An N atom (in C4H12NSi; bonded to 2 C and Si, and to Ga of the surface) of reacted SiMe2(NMe2)2 (split into C4H12NSi (on Ga and O) and C2H6N (on Ga)) on pristine β-Ga2O3(010) (coverage 0.73 per nm²) was studied in r2SCAN on r2SCAN+rVV10 geometries (remark: the surface is metastable, as it has a lower form; other products may be lower), where its ground-state Bader charge of N equals -1.46 e, its final-state Bader charge of N, including the core-hole charge equals -1.30 e and its ΔN_Bader of the adsorbate (core-hole state minus ground state, overestimates charge transfer) equals 0.22.
Mg on B's site next to a vacancy of B in h-BN (P63/mmc) (at the measured lattice, charge -2) was studied in DFT-r2SCAN, where its q_Bader(N) for one atom 1.3 Å from the defect center equals -2.19 e, its q_Bader(N) for one atom 1.7 Å from the defect center equals -1.33 e, its q_Bader(B) for one atom 1.8 Å from the defect center equals 2.20 e, its q_Bader(B) for one atom 2.2 Å from the defect center equals 2.21 e, its N QTAIM charge (single atom, 2.3 Å from the defect centre, lower-valued of 2 site types there) equals -2.19 e and its N QTAIM charge (single atom, 2.3 Å from the defect centre, higher-valued of 2 site types there) equals -1.52 e.